gaseous Ga(iPrCp)
functional: PBE0-D3(BJ)
molecular dipole moment: 0.38 D
E_HOMO: -6.61 eV
theoretical frontier orbital energy gap: 6.32 eV
ZPE: 440.4 kJ mol⁻¹
S°(298 K): 407 J/(mol K)
strongest IR band position (harmonic): 805 1/cm

isolated system of one neutral zinc atom and one neutral hafnium atom, lowest electronic state found, positive when Hf carries the partial positive charge
functional: scalar-relativistic r2SCAN
dipole moment at R = 0.8 Å: 4.15 D
dipole moment at R = 0.9 Å: 4.27 D
dipole moment at R = 1 Å: 4.47 D
dipole moment at R = 1.1 Å: 4.56 D
dipole moment at R = 1.2 Å: 2.56 D
dipole moment at R = 1.3 Å: 2.60 D

gaseous Mn(EtCp), name: (ethylcyclopentadienyl)manganese
functional: ωB97M-V without VV10//ωB97X-D3(BJ)
electric dipole moment: 0.53 D

gaseous InH2(hmds), hmds: bis(trimethylsilyl)amido
functional: PBE0-D3(BJ)
molecular dipole moment: 0.37 D
E_HOMO: -6.75 eV
theoretical frontier orbital energy gap: 5.33 eV
ZPE: 631.1 kJ mol⁻¹
S°(298 K): 579 J/(mol K)
strongest IR band position (harmonic): 980 1/cm

gaseous Fe(C6H6)(chd), chd: 1,3-cyclohexadiene
functional: PBE0-D3(BJ)
molecular dipole moment: 1.71 D
E_HOMO: -5.31 eV
theoretical frontier orbital energy gap: 5.04 eV
ZPE: 599.8 kJ mol⁻¹
S°(298 K): 417 J/(mol K)
strongest IR band position (harmonic): 3016 1/cm

isolated system of one neutral silicon atom and one neutral strontium atom, lowest electronic state found, positive when Sr carries the partial positive charge
functional: scalar-relativistic r2SCAN
dipole moment at R = 0.5 Å: 1.85 D
dipole moment at R = 0.6 Å: 3.75 D
dipole moment at R = 0.7 Å: 4.62 D
dipole moment at R = 0.8 Å: 4.97 D
dipole moment at R = 0.9 Å: 4.37 D
dipole moment at R = 1 Å: 4.24 D

gaseous [ZnCl(NH2)]2
functional: PBE0-D3(BJ)
molecular dipole moment: 0.06 D
E_HOMO: -7.93 eV
theoretical frontier orbital energy gap: 6.48 eV
ZPE: 147.3 kJ mol⁻¹
S°(298 K): 405 J/(mol K)
strongest IR band position (harmonic): 802 1/cm

gaseous MoCl3(OH)2
functional: PBE0-D3(BJ)
molecular dipole moment: 2.21 D
E_HOMO: -7.48 eV
theoretical frontier orbital energy gap: 2.76 eV
ZPE: 81.7 kJ mol⁻¹
S°(298 K): 407 J/(mol K)
strongest IR band position (harmonic): 655 1/cm